{"compound": "BaSrCaPbSe₄", "space_group": "P2/m", "method": "HSE", "remark": "doubtful", "electron effective mass [m_e]": 0.44}
{"compound": "CaOBr", "space_group": "C2/m", "system": "sheet, 3 layers", "method": "r²SCAN", "remark": "doubtful", "electron effective mass [m_e]": 0.90}
{"compound": "SnPt₂S₆", "space_group": "C2/m", "method": "DFT-LDA", "electron effective mass [m_e]": 0.57}
{"compound": "Al₁₀As₈BiP", "space_group": "P4̄", "method": "r2SCAN+rVV10", "electron effective mass [m_e]": 0.30}
{"compound": "Sr₂SeH₂", "space_group": "C2/m", "method": "BEEF-vdW", "electron effective mass [m_e]": 0.44}
{"compound": "MgGeN₂", "space_group": "I4̄2d", "method": "DFT-LDA", "electron effective mass [m_e]": 0.25}
{"compound": "Zn2HgIn3P3S3", "space_group": "Cm", "method": "WC", "electron effective mass [m_e]": 0.09}
{"compound": "Cd₃Zn₂S₃Te₂", "space_group": "Cm", "method": "GGA-PBEsol", "electron effective mass [m_e]": 0.09}
{"compound": "BeZn₃HgTe₅", "space_group": "P1", "method": "GGA-PBEsol", "electron effective mass [m_e]": 0.09}
{"compound": "CaMnCl₄", "space_group": "P2/m", "method": "BEEF-vdW", "remark": "doubtful", "electron effective mass [m_e]": 2.64}
{"compound": "Sr2MgSb2", "space_group": "Cmc21", "method": "HISS", "electron effective mass [m_e]": 0.30}
{"compound": "InGaSe₂", "space_group": "P1̄", "method": "HLE16", "electron effective mass [m_e]": 0.23}
{"compound": "RaAg₂SiSe₄", "space_group": "I222", "method": "GGA-PBEsol", "electron effective mass [m_e]": 0.20}
{"compound": "RbGaF₃", "space_group": "P1̄", "method": "HSEsol", "remark": "doubtful", "electron effective mass [m_e]": 1.02}
{"compound": "Zr₂Pt₂GaSb", "space_group": "I4̄2d", "method": "r²SCAN", "remark": "doubtful", "electron effective mass [m_e]": 0.97}
{"compound": "Li₄SrBi₂", "space_group": "R3̄m", "method": "r²SCAN", "electron effective mass [m_e]": 0.35}